DFT results

Within PBE, the (0 1 0) surface plane of Al2N3Ru in Pmmn (d_slab = 8.3 Å) is found to have a density of states within about 0.2 eV of the Fermi level of 0.511 states/eV per atom.

The (1 0 0) surface plane of FeLiP in P4/nmm (d_slab = 7.3 Å) was studied in PBEsol (remark: doubtful), where its density of states within about 0.2 eV of the Fermi level equals 0.825 states/eV per atom.

The (11-20) surface plane of CNb2P in P6_3/mmc (d_slab = 8.2 Å) was studied in LDA, where its density of states within about 0.2 eV of the Fermi level equals 0.648 states/eV per atom.

The (1 1 0) surface plane of PtSn4 in Ccce (d_slab = 11.2 Å) was studied in r2SCAN, where its density of states within about 0.2 eV of the Fermi level equals 0.378 states/eV per atom.

A sheet of ZrTiSe4 in P2/m (4 layers) was studied in LDA (remark: doubtful), where its density of states within about 0.2 eV of the Fermi level equals 0.213 states/eV per atom.

Within PBEsol, CdSm in Pm-3m is found to have a density of states within about 0.2 eV of the Fermi level of 4.665 states/eV per atom, a mean Fermi velocity of 0.982 10⁵ m/s, a spin polarisation near the Fermi level of 85.34 % and a largest spin moment on one atom of 6.006 μB.

The (1 0 0) surface plane of CaMnSi in P4/nmm (d_slab = 7.9 Å) was studied in RPBE, where its density of states within about 0.2 eV of the Fermi level equals 0.584 states/eV per atom, its spin polarisation near the Fermi level equals 5.65 % and its largest spin moment on one atom equals 2.760 μB.

The (0 1 0) surface plane of NiPdSi2 in Pmc2_1 (d_slab = 11.7 Å) was studied in PBEsol, where its density of states within about 0.2 eV of the Fermi level equals 0.476 states/eV per atom.

The (1 0 1) surface plane of CuIr2 in I4/mcm (d_slab = 8.8 Å) was studied in PBEsol, where its density of states within about 0.2 eV of the Fermi level equals 1.106 states/eV per atom.

TiVP2Te6 in C2 was studied in r2SCAN+rVV10, where its density of states within about 0.2 eV of the Fermi level equals 0.310 states/eV per atom, its spin polarisation near the Fermi level equals -2.63 % and its largest spin moment on one atom equals 2.194 μB.

The (11-20) surface of TaCo2Cu in P3m1 (5.3 Å film) was studied in PBEsol, where its density of states within about 0.2 eV of the Fermi level equals 1.134 states/eV per atom, its spin polarisation near the Fermi level equals -22.45 % and its largest spin moment on one atom equals 1.692 μB.

The (1 1 0) surface plane of B2 AlCo (d_slab = 22.2 Å) was studied in PBEsol, where its density of states within about 0.2 eV of the Fermi level equals 0.481 states/eV per atom.

Within PBE, the (0001) surface plane of corundum-type O3Ti2 (d_slab = 9.3 Å) is found to have a density of states within about 0.2 eV of the Fermi level of 1.015 states/eV per atom.

hexagonal close-packed Ru was studied in PBE, where its density of states within about 0.2 eV of the Fermi level equals 0.811 states/eV per atom and its mean Fermi velocity equals 6.692 10⁵ m/s.

LaSb2Y in R-3m was studied in PBEsol, where its density of states within about 0.2 eV of the Fermi level equals 0.157 states/eV per atom and its mean Fermi velocity equals 6.067 10⁵ m/s.

The (1 0 0) surface plane of Co2Pd in Immm (d_slab = 3.9 Å) was studied in vdW-DF, where its density of states within about 0.2 eV of the Fermi level equals 1.200 states/eV per atom, its spin polarisation near the Fermi level equals -72.57 % and its largest spin moment on one atom equals 1.976 μB.

A (11-20) surface slab of Cd2Th (~8 Å thick) was studied in PBEsol, where its density of states within about 0.2 eV of the Fermi level equals 1.095 states/eV per atom.

Within LDA, a (10-10) surface slab of Ag3In (thickness of about 8 Å, with substitution of the outermost In by Au) (remark: doubtful) is found to have a density of states within about 0.2 eV of the Fermi level of 0.321 states/eV per atom.

The (11-20) surface plane of CdHg in R-3m (d_slab = 7.1 Å) was studied in PBEsol, where its density of states within about 0.2 eV of the Fermi level equals 0.316 states/eV per atom.

Within PBEsol, the (11-20) surface of Co2Cu in P-3m1 (6.2 Å film) is found to have a density of states within about 0.2 eV of the Fermi level of 0.960 states/eV per atom, a spin polarisation near the Fermi level of -65.60 % and a largest spin moment on one atom of 1.816 μB.

Within WC, Co2FePt3 in C2/m is found to have a density of states within about 0.2 eV of the Fermi level of 1.109 states/eV per atom, a spin polarisation near the Fermi level of -65.51 % and a largest spin moment on one atom of 3.119 μB.

Al2LaPd2 in P4/nmm was studied in revPBE, where its density of states within about 0.2 eV of the Fermi level equals 0.770 states/eV per atom.

Within PBEsol, the (0 0 1) surface plane of NbS2 in I4_1/amd (d_slab = 11.9 Å) (remark: doubtful) is found to have a density of states within about 0.2 eV of the Fermi level of 0.389 states/eV per atom.

AlCo2Si2 in P-3m1 was studied in revPBE, where its density of states within about 0.2 eV of the Fermi level equals 0.292 states/eV per atom.

A (11-20) surface slab of AlNi (~8 Å slab cut parallel to the {110} planes of the cubic parent structure) was studied in PBE, where its density of states within about 0.2 eV of the Fermi level equals 0.590 states/eV per atom.

A free-standing 2D crystal of 2H-S2Ta (number of layers: 3) was studied in LDA, where its density of states within about 0.2 eV of the Fermi level equals 0.754 states/eV per atom.

The (10-11) surface plane of hexagonal close-packed Y (d_slab = 8.2 Å) was studied in r2SCAN, where its density of states within about 0.2 eV of the Fermi level equals 2.108 states/eV per atom.

Within r2SCAN, MoSi4W in C2/m is found to have a density of states within about 0.2 eV of the Fermi level of 0.070 states/eV per atom.

Within PBEsol, AgInSe2 in P4/nmm is found to have a density of states within about 0.2 eV of the Fermi level of 0.288 states/eV per atom.

Within LDA, a (111) surface slab of NiSi2 (thickness of about 9 Å, with substitution of the outermost Si by Cu) is found to have a density of states within about 0.2 eV of the Fermi level of 0.415 states/eV per atom.

Within PBE, the (1 0 0) surface plane of As2Pd2Sr in I4/mmm (d_slab = 6.7 Å) is found to have a density of states within about 0.2 eV of the Fermi level of 0.487 states/eV per atom.

A (10-10) surface slab of NiSn2Zn (~7 Å thick) was studied in PBEsol, where its density of states within about 0.2 eV of the Fermi level equals 0.561 states/eV per atom.